Simulation summary

crystal & space group & case & theory & remark & mean nearest-neighbour distance [Å] & slab thickness between the outermost nuclei [Å] & minimum interatomic distance [Å] \\
\hline
Rh$_{4}$Sc & I4/m, #87 & (1 1 0)-oriented surface, 12.9 Å film & r2SCAN & - & 2.625 & 11.71 & 2.590 \\
InPdPtY & F-43m, #216 & (1 1 0)-oriented surface, 9.5 Å film & r2SCAN & - & 2.807 & 7.405 & 2.783 \\
TiIr3 & P63/mmc & (10-10) surface, 9.5 Å film & r2SCAN & - & 2.654 & 7.644 & 2.626 \\
perovskite CrGdO$_{3}$ & - & (0 0 1)-oriented surface, 10.5 Å film & PBEsol & not the ground state & 2.001 & 9.592 & 1.879 \\